First-principles data

formula  space group  theory  average Bader charge of Zn [e]  average Bader charge of Sc [e]  average Bader charge of In [e]  average Bader charge of F [e]
ZnScInF6  No. 149  r2SCAN  1.51  2.24  0.99  -0.79